Hf14Sn (space group R-3); a learned potential, quasi-harmonic to first order, on a structure that the potential relaxed and DFT didn't; MLIP-predicted c-axis CTE at 300 K 6.1 ppm/K